DFT results

aqueous [Ru(C3H4N2)(OH)(H2O)4]⁺, octahedral, singlet, ligand bound by 1 ring N, protonated at ring N; ligand, in any protonation state: pyrazole / B3LYP-D4/C-PCM with 12 explicit outer waters / mean Ru–N_ring bond distance: 2.019 Å / ⟨r(Ru–OOH)⟩: 2.116 Å / mean bond length ⟨Ru–Ow⟩: 2.173 Å / count of donated hydrogen bonds to outer-sphere water: 10 / number of solute–outer water hydrogen bonds with the solute as acceptor: 6
aqueous species Ru(C2H3N3)(H2O)5³⁺, octahedral, doublet, ligand bound by 1 ring N, protonated at ring N; ligand, in any protonation state: 1,2,3-triazole / B3LYP-D4/C-PCM with 12 explicit outer waters / mean Ru–N_ring bond distance: 2.036 Å / mean bond length ⟨Ru–Ow⟩: 2.062 Å / count of donated hydrogen bonds to outer-sphere water: 10 / number of solute–outer water hydrogen bonds with the solute as acceptor: 0.00